Computed values

We ran r2SCAN on CaZn₂(PO₄)₂ [P1̄] (temperature: 50, grain: 3) and found that its lattice thermal conductivity along the c axis at 50 K (BTE, r2SCAN) is 28.58 W/mK.
When the (012) surface of LiCo3Ga4 [Pmmm] is calculated with r2SCAN, the surface energy per unit area is 1.25 J/m2.
We ran r2SCAN on the (0001) surface of Sc8TiN6 [R-3] and found that its surface energy per unit area is 1.59 J/m2.
We ran HSE06 with spin-orbit coupling where it matters, at 300 K on LiSrBi [Pnma] (carriers: both) and found that its density of states effective mass for electrons mde with the HSE06 hybrid functional is 0.72 m0 and its hole density-of-states effective mass (HSE06) is 0.20 m0.